Calculated properties

Compound, Symmetry, System, Theory, Remark, Result
NiAs-type PtSn, P63/mmc, "Au substituting for Sn, 1 in 16", WC, -, density of states within about 0.4 eV of the Fermi level 0.365 states/eV per atom
MgCo6P4, No. 187, -, LDA, -, density of states within about 0.4 eV of the Fermi level 0.583 states/eV per atom
Mg15Sb, No. 187, -, LDA, -, density of states within about 0.4 eV of the Fermi level 0.416 states/eV per atom
Nb3Te, No. 223, "point defect Se_Te, doped with 25% selenium", LDA, -, density of states within about 0.4 eV of the Fermi level 0.542 states/eV per atom
BaZnGa, P63/mmc, "Cs substituting for Ba, 1 in 8", vdW-DF2, -, density of states within about 0.4 eV of the Fermi level 0.838 states/eV per atom
D022 TiAl3, I4/mmm, "As substituting for Al (site 1 of 2), 1 in 27", mBEEF, -, density of states within about 0.4 eV of the Fermi level 0.371 states/eV per atom
PtSi2, Pnnm, "Ir substituting for Pt, 1 in 8", HSE06, -, density of states within about 0.4 eV of the Fermi level 0.252 states/eV per atom
In2BiSe4, No. 74, "point defect As_Se (next to 1 Bi and 3 In), 1 of 16 replaced", WC, -, density of states within about 0.4 eV of the Fermi level 0.213 states/eV per atom
La3PdGa3Ge2, No. 189, "point defect Bi_Ge, doped with 16.7% bismuth", SCAN+rVV10, -, density of states within about 0.4 eV of the Fermi level 0.446 states/eV per atom
TaTiMo2Al12, No. 139, "point defect Ta_Mo⁰, 32 atoms/cell", PBEsol, -, density of states within about 0.4 eV of the Fermi level 0.311 states/eV per atom
K4Au7Ge2, R-3m, "Ga substituting for Ge, 1 in 4", r2SCAN+SOC, -, density of states within about 0.4 eV of the Fermi level 0.231 states/eV per atom
Mg5In, No. 65, "point defect In_Mg⁰ (site 3 of 3), 36 atoms/cell", PBEsol, -, density of states within about 0.4 eV of the Fermi level 0.433 states/eV per atom
1T-TiSe2, -, "point defect O_Se, 1 of 18 replaced", vdW-DF3-opt1, -, density of states within about 0.4 eV of the Fermi level 0.318 states/eV per atom
InGa5Al2N4P4, No. 1, -, PBEsol, doubtful: it relaxed to a cell whose proportions differ from the given one's by over 8%, density of states within about 0.4 eV of the Fermi level 0.070 states/eV per atom; energy of mixing from In3AlN2P2 and Ga3AlN2P2 in the Cm structure 43.29 meV/atom
Ta3Nb4CN6, I4mm, "O substituting for N (site 3 of 6), 8.33% O", r2SCAN+SOC, -, density of states within about 0.4 eV of the Fermi level 0.377 states/eV per atom
Ba4LaRu3O12, No. 166, "point defect Ir_Ru (site 1 of 2), 1 of 6 replaced", r2SCAN+rVV10, not the ground state, density of states within about 0.4 eV of the Fermi level 0.214 states/eV per atom; spin polarisation near the Fermi level -77.80 %; net spin moment of the cell 8.999 μB; largest spin moment on one atom 1.176 μB
Zr4C3Si, No. 194, "point defect H_i⁰, 64 atoms/cell", LDA, doubtful, density of states within about 0.4 eV of the Fermi level 0.218 states/eV per atom
WRu6Al5, No. 65, "point defect W_Al⁰ (site 3 of 3), 36 atoms/cell", optB88-vdW, -, density of states within about 0.4 eV of the Fermi level 0.424 states/eV per atom
Ni6AgS8, R-3, "Cl substituting for S (next to 1 Ag and 3 Ni), 1 in 16", r2SCAN, -, density of states within about 0.4 eV of the Fermi level 0.560 states/eV per atom
BaSn4Sb2, No. 166, "point defect V_Sn⁰ (4-fold site), 28 atoms/cell", PBEsol, doubtful, density of states within about 0.4 eV of the Fermi level 0.418 states/eV per atom
Sr2Ir3O8, C2/m, "S substituting for O (site 3 of 3), 1 in 16", PBEsol, -, density of states within about 0.4 eV of the Fermi level 0.489 states/eV per atom; spin polarisation near the Fermi level -0.80 %; net spin moment of the cell 0.490 μB; largest spin moment on one atom 0.105 μB
BaIn2Sb, No. 99, -, HSE06, -, density of states within about 0.4 eV of the Fermi level 0.234 states/eV per atom
HfZr9Ga6O2, No. 38, near configuration, r2SCAN+SOC, -, density of states within about 0.4 eV of the Fermi level 0.540 states/eV per atom
TiNi7, No. 225, "point defect Hf_Ti, 1 of 4 replaced", HISS, "doubtful: the cells may be in different spin or electronic states, so their differences needn't come from the stated change", density of states within about 0.4 eV of the Fermi level 0.210 states/eV per atom; spin polarisation near the Fermi level -25.35 %; net spin moment of the cell 13.82 μB